First-principles data

DFT (LDA) predicts that YZrB<sub>4</sub> (yttrium zirconium boride) in P6/mmm has an energy of formation of -0.89 eV per atom.
DFT (LDA) gives Pt2CuAl2 in P3m1 an energy of formation of -0.66 eV per atom.
RPA@r²SCAN predicts that the V-Pt-Ni compound VPt<sub>2</sub>Ni<sub>2</sub> in C2/m has an energy of formation of -0.34 eV per atom.
DFT (r2SCAN) gives ordered YInSe<sub>0.5</sub>S<sub>2.5</sub> in P1 an energy of formation of -1.53 eV per atom.
DFT (r2SCAN) gives Sn2CdO2Cl2 in C2/m (remark: doubtful: it includes the strain energy of another functional's geometry) an energy of formation of -1.34 eV per atom.
MACE-MPA-0 (machine-learned potential) predicts that Zr6CdAg in Pm-3 has an energy of formation of -0.05 eV per atom.
PET-OMat-S (machine-learned potential) predicts that the Co-Zn compound Co<sub>4</sub>Zn in I4/m has an energy of formation of 0.03 eV per atom.
vdW-DF3-opt1 predicts that ordered SnS<sub>1.75</sub>Te<sub>0.25</sub> in R3m has an energy of formation of -0.45 eV per atom.
PET-OMat-S (machine-learned potential) gives the W-Ru-Co compound WRuCo<sub>2</sub> in P4/mmm an energy of formation of -0.03 eV per atom.
hybrid DFT (HSE06) predicts that GaAl<sub>6</sub>As<sub>7</sub> (gallium aluminum arsenide) in R3m (remark: doubtful: it includes the strain energy of another functional's geometry) has an energy of formation of -0.62 eV per atom.
DFT (r2SCAN) gives BaGa<sub>2</sub>O<sub>4</sub> (barium gallium oxide) in Fd-3m an energy of formation of -2.08 eV per atom.
RPA@r²SCAN predicts that TeO<sub>3</sub> in P6<sub>3</sub>22 has an energy of formation of -0.91 eV per atom. In the lab, TeO3 (R-3c) shows a formation enthalpy of -348 kJ/mol, or -0.902 eV/atom (298 K).